rev-vdW-DF2 run on VPtSe2Te2 (#187) finished: density of states within about 0.2 eV of the Fermi level = 0.690 states/eV per atom, spin polarisation near the Fermi level = -23.83 %, largest spin moment on one atom = 0.577 μB
GGA-PBEsol run on CdMg4S2Se3 (#119) finished: density = 3.388 g/cm³, mean distance to the nearest neighbour = 2.511 Å, lattice constant a = 4.154 Å, lattice constant c = 29.01 Å, mean distance from the Mg site to its 4 nearest neighbours = 2.513 Å